First-principles data

Within ωB97M-V//ωB97X-D3(BJ), the gas-phase dissociation TaMe3⁺ → TaMe2 + CH3⁺ (remark: not checked against measurements) is found to have an energy of dissociation at 0 K of 6.63 eV. Within ωB97M-V//ωB97X-D3(BJ), the gas-phase fragmentation reaction [SnH2(NH2)2]⁺ → [NH2]⁺ + SnH2(NH2) (remark: not checked against measurements) is found to have an energy of dissociation at 0 K of 5.71 eV. the reaction SiClI3⁺(g, rearranged) → SiClI2(g) + I⁺(g) was studied in ωB97M-V//ωB97X-D3(BJ) (remark: not checked against measurements), where its energy of dissociation at 0 K equals 3.90 eV. the gas-phase dissociation CHClBrI⁻ (in loosely held pieces) → CHBrI + Cl⁻ was studied in ωB97M-V//ωB97X-D3(BJ) (remark: not checked against measurements), where its energy of dissociation at 0 K equals 1.10 eV. the gas-phase dissociation Hdmae⁺ → dmae⁺ (rearranged) + H (parent molecule: 2-dimethylaminoethanol, dmae: 2-dimethylaminoethoxyl radical) was studied in ωB97M-V//ωB97X-D3(BJ) (remark: not checked against measurements), where its energy of dissociation at 0 K equals 1.65 eV. Within ωB97M-V//ωB97X-D3(BJ), gas-phase SiH3 elimination from Nb(SiH3)Cl4⁻ yielding NbCl4⁻ (remark: not checked against measurements) is found to have an energy of dissociation at 0 K of 1.62 eV. the gas-phase dissociation AlCl(SMe)⁺ → Al(SMe)⁺ + Cl was studied in ωB97M-V//ωB97X-D3(BJ) (remark: not checked against measurements), where its energy of dissociation at 0 K equals 4.31 eV. the gas-phase dissociation Si(tBu)Cl3⁺ → SiCl3⁺ + tBu was studied in ωB97M-V//ωB97X-D3(BJ) (remark: not checked against measurements), where its energy of dissociation at 0 K equals 2.03 eV. Within ωB97M-V//ωB97X-D3(BJ), the gas-phase dissociation SiMe2(OtBu)⁺ → SiMe(OtBu)⁺ + CH3 (remark: not checked against measurements) is found to have an energy of dissociation at 0 K of 4.10 eV. gas-phase bond cleavage in VOBr2⁻ yielding VBr2 + O⁻ was studied in ωB97M-V//ωB97X-D3(BJ) (remark: not checked against measurements; unsure, as CCSD(T) disagrees), where its energy of dissociation at 0 K equals 7.12 eV. gas-phase NH2 elimination from WO2(NH2)2⁻ yielding WO2(NH2)⁻ was studied in ωB97M-V//ωB97X-D3(BJ) (remark: not checked against measurements), where its energy of dissociation at 0 K equals 3.13 eV. the dissociation of TiH2Cl2⁻ into TiH2Cl⁻ and Cl in the gas phase was studied in ωB97M-V//ωB97X-D3(BJ) (remark: not checked against measurements; unsure, as CCSD(T) disagrees), where its energy of dissociation at 0 K equals 5.04 eV. SiFCl2⁺ formation from gaseous SiFCl2I⁺ by neutral loss of I was studied in ωB97M-V//ωB97X-D3(BJ) (remark: not checked against measurements), where its energy of dissociation at 0 K equals 1.38 eV. the gas-phase dissociation As(NH2)2⁺ → As(NH2) + NH2⁺ was studied in ωB97M-V//ωB97X-D3(BJ) (remark: not checked against measurements; a ground state's spin is unsure), where its energy of dissociation at 0 K equals 7.63 eV. Within ωB97M-V//ωB97X-D3(BJ), the gas-phase dissociation AlMe2(StBu)⁻ → AlMe2⁻ + StBu (remark: not checked against measurements) is found to have an energy of dissociation at 0 K of 3.18 eV. Within ωB97M-V//ωB97X-D3(BJ), the gas-phase dissociation SeO2Br⁻ → SeO2⁻ + Br (remark: not checked against measurements) is found to have an energy of dissociation at 0 K of 2.64 eV. the gas-phase dissociation B(SiH3)3⁻ → B(SiH3)2 + SiH3⁻ was studied in ωB97M-V//ωB97X-D3(BJ) (remark: not checked against measurements), where its energy of dissociation at 0 K equals 4.00 eV. the gas-phase dissociation GaMe(NHMe)⁺ → GaMe⁺ + NHMe was studied in ωB97M-V//ωB97X-D3(BJ) (remark: not checked against measurements), where its energy of dissociation at 0 K equals 3.41 eV. the gas-phase dissociation MoO2(acac)⁻ → MoO(acac)⁻ + O (acac: acetylacetonato) was studied in ωB97M-V//ωB97X-D3(BJ) (remark: not checked against measurements; a ground state's spin is unsure; spin-contaminated), where its energy of dissociation at 0 K equals 6.70 eV. Within ωB97M-V//ωB97X-D3(BJ), gas-phase bond cleavage in CuO2⁻ yielding CuO + O⁻ (remark: not checked against measurements; the double hybrid and the other functionals disagree) is found to have an energy of dissociation at 0 K of 4.39 eV. Pt(CO)⁺ formation from gaseous PtBr(CO)⁺ by neutral loss of Br was studied in ωB97M-V//ωB97X-D3(BJ) (remark: not checked against measurements), where its energy of dissociation at 0 K equals 1.94 eV. the gas-phase dissociation GaMeF⁺ → GaMe + F⁺ was studied in ωB97M-V//ωB97X-D3(BJ) (remark: not checked against measurements), where its energy of dissociation at 0 K equals 14.14 eV. Within ωB97M-V//ωB97X-D3(BJ), the dissociation of SnCl(OH)3⁺ into SnCl(OH)2⁺ and OH in the gas phase (remark: not checked against measurements) is found to have an energy of dissociation at 0 K of 1.22 eV. Within ωB97M-V//ωB97X-D3(BJ), the dissociation of TiCl4(NH3)⁺ into TiCl4⁺ and NH3 in the gas phase (remark: not checked against measurements) is found to have an energy of dissociation at 0 K of 2.11 eV.